subsurface interstitial B under the Si/Ti-terminated Ti5Si3(0001) surface, 2.1 B atoms/nm², most stable site up to 2.15 Å deep / RPBE on rescaled rev-vdW-DF2 geometries (remark: the same calculation in rev-vdW-DF2 missed its lab check on pure metals) / solution energy of boron with respect to gaseous BH₃ less 3/2 H₂ (exothermic negative): -2.25 eV / energy referenced to boron adsorbed on the surface: -2.06 eV
subsurface interstitial Cl in the TiN(100) slab, 1.4 Cl atoms/nm², most stable site 2.15 to 4.3 Å deep / RPBE on rescaled rev-vdW-DF2 geometries (remark: the same calculation in rev-vdW-DF2 missed its lab check on pure metals) / absorption energy E_abs of Cl referenced to HCl(g) − 1/2 H₂(g) (negative when exothermic): 10.30 eV / energy referenced to chlorine adsorbed on the surface: 11.56 eV